First-principles data

PBEsol (partly with r2SCAN force constants) + T-matrix predicts that the Cu_Si defect in zinc-blende carborundum (charge -1, 2 unpaired electrons) (remark: not checked against measurements; the defect's scattering is probably a little low; a charged defect's resonance can depend on the cell's size; leaves out scattering by the defect's spin or reorientation; rough, as its electronic state depends on the k-points; sensitive to a small gap between the defect's levels) has a lowest resonant phonon-scattering frequency, sharp or broad, from the scattering phase shifts of 2.7 THz.

PBEsol (partly with r2SCAN force constants) + T-matrix gives the Sr_Ga defect in IGZO (ZnInGaO₄) [R3m] (ordered model, charge -1) (remark: not checked against measurements; the defect's scattering is probably a little low; a charged defect's resonance can depend on the cell's size; the real, disordered material conducts heat much less well) a lowest resonant phonon-scattering frequency, sharp or broad, from the scattering phase shifts of 2.0 THz.

r2SCAN + T-matrix gives Ti on B's site in cubic BAs [F-43m] (charge -1, 2 unpaired electrons, Ti relaxed off the site, like an interstitial beside a vacancy) (remark: not checked against measurements; leaves out scattering by the defect's spin or reorientation) a lowest resonant phonon-scattering frequency, sharp or broad, from the scattering phase shifts of 3.3 THz.

PBEsol (partly with r2SCAN force constants) + T-matrix predicts that Sn on Al's site in wurtzite AlN [P63mc] (charge -1) (remark: not checked against measurements; the defect's scattering is probably a little low; a charged defect's resonance can depend on the cell's size) has a lowest resonant phonon-scattering frequency, sharp or broad, from the scattering phase shifts of 2.3 THz.

HSE06 (partly with r2SCAN force constants) + T-matrix gives the Te_C defect in carbon (C) [Fd3̄m] (charge -1, 1 unpaired electron, Te relaxed off the site) (remark: not checked against measurements; leaves out scattering by the defect's spin or reorientation; from a small supercell, whose images affect the defect strongly) a lowest resonant phonon-scattering frequency, sharp or broad, from the scattering phase shifts of 5.5 THz.

PBEsol (partly with r2SCAN force constants) + T-matrix predicts that interstitial Mg in zinc-blende GaAs [F-43m] (charge +2) (remark: not checked against measurements; the defect's scattering is probably a little low; a charged defect's resonance can depend on the cell's size) has a lowest resonant phonon-scattering frequency, sharp or broad, from the scattering phase shifts of 3.2 THz.

HSE06 (partly with r2SCAN force constants) + T-matrix predicts that Au on Si's site in zinc-blende GeSi [F-43m] (ordered model, charge +1) (remark: not checked against measurements; rough, as its electronic state depends on the k-points; the real, disordered material conducts heat much less well; rough, as an atom is too loosely held to be harmonic; the force constants are rough) has a lowest resonant phonon-scattering frequency, sharp or broad, from the scattering phase shifts of 0.79 THz.

PBEsol (partly with r2SCAN force constants) + T-matrix gives V_B in cubic boron nitride (charge -3) (remark: not checked against measurements; the defect's scattering is probably a little low; a charged defect's resonance can depend on the cell's size; a lower structure may have been missed; this charge state may not be the stable one) a lowest resonant phonon-scattering frequency, sharp or broad, from the scattering phase shifts of 18 THz.

HSE06 (partly with r2SCAN force constants) + T-matrix predicts that interstitial Ni in wurtzite GaN [P63mc] (charge +2, 2 unpaired electrons) (remark: not checked against measurements; the defect's scattering is probably a little low; a charged defect's resonance can depend on the cell's size; leaves out scattering by the defect's spin or reorientation) has a lowest resonant phonon-scattering frequency, sharp or broad, from the scattering phase shifts of 3.7 THz.

HSE06 (partly with r2SCAN force constants) + T-matrix gives the As_Mg defect in magnesium monoxide (MgO) (neutral, 1 unpaired electron) (remark: not checked against measurements; leaves out scattering by the defect's spin or reorientation) a lowest resonant phonon-scattering frequency, sharp or broad, from the scattering phase shifts of 3.1 THz.

PBEsol (partly with r2SCAN force constants) + T-matrix predicts that the In_Ge defect in germanium (Ge) (charge -1) (remark: not checked against measurements; the host's gap nearly or wholly closes in this functional) has a lowest resonant phonon-scattering frequency, sharp or broad, from the scattering phase shifts of 1.7 THz.

HSE06 (partly with r2SCAN force constants) + T-matrix predicts that interstitial Ti in diamond cubic Si [Fd-3m] (charge +1, 3 unpaired electrons) (remark: not checked against measurements; leaves out scattering by the defect's spin or reorientation) has a lowest resonant phonon-scattering frequency, sharp or broad, from the scattering phase shifts of 7.1 THz.

HSE06 (partly with r2SCAN force constants) + T-matrix predicts that P on O's site in alpha-Ga2O3 [R-3c] (charge -1) (remark: not checked against measurements; the defect's scattering is probably a little low; a charged defect's resonance can depend on the cell's size) has a lowest resonant phonon-scattering frequency, sharp or broad, from the scattering phase shifts of 2.3 THz.

HSE06 (partly with r2SCAN force constants) + T-matrix gives interstitial B in rutile GeO2 [P42/mnm] (charge +3) (remark: not checked against measurements; the defect's scattering is probably a little low; a charged defect's resonance can depend on the cell's size) a lowest resonant phonon-scattering frequency, sharp or broad, from the scattering phase shifts of 6.2 THz.

r2SCAN + T-matrix gives the B_As defect in aluminium arsenide (AlAs) (neutral, 2 unpaired electrons) (remark: not checked against measurements; leaves out scattering by the defect's spin or reorientation; rough, as its electronic state depends on the k-points; sensitive to a small gap between the defect's levels) a lowest resonant phonon-scattering frequency, sharp or broad, from the scattering phase shifts of 1.0 THz.

r2SCAN + T-matrix predicts that the Sr_Si defect in beta-trisilicon tetranitride [P6₃/m] (charge -2, Sr relaxed off the site, like an interstitial beside a vacancy) (remark: not checked against measurements; the defect's scattering is probably a little low; a charged defect's resonance can depend on the cell's size; this method makes the pure crystal's conductivity far too high) has a lowest resonant phonon-scattering frequency, sharp or broad, from the scattering phase shifts of 2.7 THz.

PBEsol (partly with r2SCAN force constants) + T-matrix gives interstitial F in wurtzite ZnO [P63mc] (charge -1) (remark: not checked against measurements; the defect's scattering is probably a little low; a charged defect's resonance can depend on the cell's size) a lowest resonant phonon-scattering frequency, sharp or broad, from the scattering phase shifts of 3.9 THz.

HSE06 (partly with r2SCAN force constants) + T-matrix predicts that the Cr_Sn defect in cassiterite (tin(IV) oxide) (neutral, 2 unpaired electrons) (remark: not checked against measurements; leaves out scattering by the defect's spin or reorientation) has a lowest resonant phonon-scattering frequency, sharp or broad, from the scattering phase shifts of 4.2 THz.

r2SCAN + T-matrix gives V_Sb in aluminium antimonide (AlSb) (charge +3) (remark: not checked against measurements; the defect's scattering is probably a little low; a charged defect's resonance can depend on the cell's size; a lower structure may have been missed; this charge state may not be the stable one) a lowest resonant phonon-scattering frequency, sharp or broad, from the scattering phase shifts of 3.6 THz.

PBEsol (partly with r2SCAN force constants) + T-matrix predicts that the F_As defect in indium monoarsenide (InAs) (charge +2, F relaxed off the site) (remark: not checked against measurements; the defect's scattering is probably a little low; a charged defect's resonance can depend on the cell's size; the host's gap nearly or wholly closes in this functional; rough, as a distortion around the defect is nearly unstable) has a lowest resonant phonon-scattering frequency, sharp or broad, from the scattering phase shifts of 1.2 THz.

PBEsol (partly with r2SCAN force constants) + T-matrix predicts that the Sr_In defect in bixbyite diindium trioxide [Ia3̄] (S6-symmetric In site, charge -1) (remark: not checked against measurements; the defect's scattering is probably a little low; a charged defect's resonance can depend on the cell's size) has a lowest resonant phonon-scattering frequency, sharp or broad, from the scattering phase shifts of 1.9 THz.

PBEsol (partly with r2SCAN force constants) + T-matrix predicts that the Feᵢ defect in monoclinic zirconium(IV) oxide [P2₁/c] (charge +3, 3 unpaired electrons) (remark: not checked against measurements; the defect's scattering is probably a little low; a charged defect's resonance can depend on the cell's size; leaves out scattering by the defect's spin or reorientation; the host's anharmonic force constants fit less well than usual) has a lowest resonant phonon-scattering frequency, sharp or broad, from the scattering phase shifts of 3.0 THz.

HSE06 (partly with r2SCAN force constants) + T-matrix predicts that the Ru_Al defect in α-aluminum(III) oxide (charge -1) (remark: not checked against measurements; the defect's scattering is probably a little low; a charged defect's resonance can depend on the cell's size) has a lowest resonant phonon-scattering frequency, sharp or broad, from the scattering phase shifts of 8.6 THz.

PBEsol (partly with r2SCAN force constants) + T-matrix gives C on P's site in zinc-blende InP [F-43m] (charge -1) (remark: not checked against measurements; the defect's scattering is probably a little low; a charged defect's resonance can depend on the cell's size) a lowest resonant phonon-scattering frequency, sharp or broad, from the scattering phase shifts of 2.8 THz.